First-principles data

Crystal & Symmetry & Case & Functional & Remark & Result \\
\hline
monoclinic Al6 As4 P1 Sb1 & Pm, monoclinic & point defect Te$_{\mathrm{Sb}}$, on 1 of 4 sublattice sites & PBEsol & doubtful & substitution energy 0.00 eV \\
trigonal N3 Sc2 Zr1 & P-3m1, trigonal & (10-10) slab, 8.3 Å thick film & r2SCAN+SOC & doubtful: it includes the strain energy of another functional's geometry & surface energy 2.89 J/m2 \\
Ti5Sn3 & P63/mcm & Lu substituting for Ti (8-fold site), 1 in 20 & HSE06 & - & density of states within about 0.4 eV of the Fermi level 0.524 states/eV per atom \\
tetragonal Ag12 Al1 Sn3 & P4/mmm, tetragonal & point defect Au$_{\mathrm{Ag}}$ (site 1 of 5), 8.33% Au substitution & r2SCAN & - & mean distance from the doped site to its 12 nearest neighbours 2.895 Å; change in volume per atom -0.054 % \\
Ga1 Hg1 I1 Te1 & - & point defect Zn$_{\mathrm{Ga}}$ in a sheet, on 1 of 9 sublattice sites & r2SCAN & - & lattice constant a 4.184 Å; height between the outermost atoms 5.662 Å; mean distance from the doped site to its 4 nearest neighbours 2.629 Å; change in area per atom 1.009 % \\
delta′-Ti$_{2}$N & - & vanadium on the Ti site, 25% V substitution & AM05 & - & density of states within about 0.4 eV of the Fermi level 0.564 states/eV per atom \\
tetragonal Al4 Eu1 Rh1 Si2 & P4/mmm, tetragonal & - & WC & - & density of states within about 0.4 eV of the Fermi level 0.508 states/eV per atom; spin polarisation near the Fermi level 50.26 %; largest spin moment on one atom 6.660 μB \\
tetragonal Bi1 Mg4 Sn3 Sr2 & P-4m2, tetragonal & neutral point defect V$_{\mathrm{Sr}}$, 30-site supercell & HISS & - & density of states within about 0.4 eV of the Fermi level 0.224 states/eV per atom \\
L21 Co$_{2}$MnGa & - & point defect As$_{\mathrm{Mn}}$, 25% As substitution & SCAN+rVV10 & - & density of states within about 0.4 eV of the Fermi level 0.553 states/eV per atom; spin polarisation near the Fermi level 17.43 %; net spin moment of the cell 16.45 μB; largest spin moment on one atom 3.280 μB \\
monoclinic Bi2 La1 Li3 & C2/m, monoclinic & - & HSE06 & - & calculated band gap 0.27 eV \\
Pd4Ag5Sn3 & P3m1 & In substituting for Sn (next to 6 Ag and 6 Sn), 1 in 12 & PET-OMat-S (machine-learned potential) & - & substitution energy -0.21 eV \\
Ir1 Rh3 & - & (111) film, approx. thickness 11 Å, Sb instead of the outermost Ir & r2SCAN & - & density of states within about 0.2 eV of the Fermi level 1.238 states/eV per atom \\